First-principles data

In3AlAs4 [P-43m], Cr_Al, ordered phase of the alloy by r²SCAN+rVV10 -> Cr–As nearest-neighbour bond length for charge +1 2.42 Å, Cr off-site displacement, q = +1 0.01 Å, Cr–As nearest-neighbour bond length for charge 0 2.46 Å, Cr off-site displacement, q = 0 0.10 Å, Cr–As nearest-neighbour bond length for charge -1 2.49 Å, Cr off-site displacement, q = -1 0.00 Å
gas-phase dissociation C2F6⁺ → CF3⁺ + CF3, parent molecule: hexafluoroethane by ωB97M-V//ωB97X-D3(BJ) (remark: not checked against measurements) -> dissociation energy D_0 0.78 eV
bilayer of α-In2Se3-type In2S3 (fourfold side down) in AbBcA BaAcB stacking, stacking written from the bottom layer up, anion sites capitalized by r²SCAN+rVV10 (remark: not checked against measurements; rough, as the gap is nearly or fully closed; a layer's own planes slip at some shifts, so it may keep its form only by symmetry) -> VBM vs. upper vacuum level (at 0.25 of Γ→M) -7.410 eV, layer-projected weight of the valence band maximum (VBM) on layer 1 from the bottom 0.00 %, layer-projected weight of the valence band maximum (VBM) on layer 2 from the bottom 100 %, conduction band edge at Γ with respect to the vacuum level above the slab -7.312 eV, CBM weight on layer 1 from the bottom 96 %, CBM weight on layer 2 from the bottom 4 %
CuAu-I ordered InGaAs2 [P-4m2], Tc on Ga's site, net spin 1 μB at charge +1 and 0 μB at charge 0 by HISS -> generalised configuration coordinate offset ΔQ between the +1 and 0 charge states 1.23 amu^½ Å, maximum atomic displacement between charge states +1 and 0 0.03 Å
gas-phase ion-pair process e⁻ + P(OH)3 → P(OH)2⁺ + OH⁻ + e⁻ by ωB97M-V//ωB97X-D3(BJ) (remark: not checked against measurements) -> reaction threshold energy from thermochemistry at 0 K 9.82 eV
amorphous In-Ga-Zn oxide (In:Ga:Zn = 3:1:1), Zn atom (bonded to 5 O at 1.97 to 2.15 Å), defect-free, quenched sample 2 by LAK on r²SCAN geometries (remark: such values missed their lab check; a learned potential made the glass; the sign means little, as η is near 1) -> ⁶⁷Zn quadrupole coupling C_Q (eQV_zz/h) 22.2 MHz
NH2 adsorbed on Ru(0001) precovered with 1.3 chd per nm², 1.59 nm² cell, chd: 1,3-cyclohexadiene by optB88-vdW//rev-vdW-DF2 (remark: the same calculation in rev-vdW-DF2 missed its lab check on clean surfaces; the search may have missed a lower arrangement of the layer; the clean surface's cell may differ in width) -> change in adsorption energy relative to the clean surface (positive = weaker binding) 0.11 eV
gaseous Ga(vinyl), name: vinylgallium by ωB97M-V without VV10//ωB97X-D3(BJ) (remark: not checked against measurements) -> mean static electronic polarizability ⟨α⟩ 9.38 Å3
near-interfacial nitrogen vacancy in the Al2O3/GaN(0001) system, 4.1 Å into the GaN from interface 1, the Ga face, (0001), of GaN against Al2O3, at a site bonded to 4 Ga, Fermi level at the VBM of GaN, against N2 molecules by HISS (remark: one site in one model; not checked against measurements) -> defect formation energy in charge state +3 -0.62 eV, defect formation energy in charge state +2 0.30 eV, defect formation energy in charge state +1 1.17 eV, defect formation energy in charge state 0 4.66 eV, defect formation energy in charge state -1 8.20 eV
TiSi2 [Fddd], Al diffusion by exchange with a vacancy, substitutional on the Si site, paired with V_Si, lattice parameters a < b < c by optB86b-vdW on r²SCAN geometries (remark: not checked against measurements; activation energies built on it missed their lab check) -> migration barrier in all three dimensions 0.69 eV, highest saddle-point energy for solute jumps, relative to the most stable solute–vacancy pair 0.48 eV
the reaction CCCCC* → CCCC* + C* on Al/Rh-terminated RhAl(110) by r²SCAN+rVV10//rev-vdW-DF2 (remark: not checked against measurements) -> ΔE_rxn (species adsorbed separately) 0.80 eV
gas-phase reaction SnCl4(NMe3) → SnCl4 + NMe3 by ωB97M-V//PBE0-D3(BJ) (remark: not checked against measurements) -> reaction enthalpy for bond cleavage at 298 K 76.8 kJ mol⁻¹, Gibbs free energy of reaction at 298 K and 1 bar 26 kJ mol⁻¹, Gibbs free energy of reaction at 500 K and 1 bar -10 kJ mol⁻¹, Gibbs free energy of reaction at 700 K and 1 bar -44 kJ mol⁻¹